{"compound": "HfPd2Zn", "space_group": "I4/mmm, #139", "method": "r2SCAN", "Hf 5d PDOS at E_F (states/eV/Hf atom)": 0.35, "Pd 4d PDOS at E_F (states/eV/Pd atom)": 0.16, "Zn 3d PDOS at E_F (states/eV/Zn atom)": 0.004}
{"compound": "Mg5PtZn4", "space_group": "P4/mmm", "method": "r2SCAN", "Pt 5d PDOS at E_F (states/eV/Pt atom)": 0.19, "Zn 3d PDOS at E_F (states/eV/Zn atom)": 0.004}